Simulation summary

Calculations on gaseous [BH2I]2 with PBE0-D3(BJ) yield a min. d(B-H) (central atom–ligand) of 1.186 Å, a largest B-H separation between central B and a ligand H of 1.320 Å, a r(B-I) between the central atom and the ligand of 2.136 Å, an intrinsic atomic orbital (IAO) charge of the central B atom of -0.29 e, a QTAIM atomic charge q(B) at the central atom of 1.50 e and a d(M···M), M = central atom of 1.750 Å.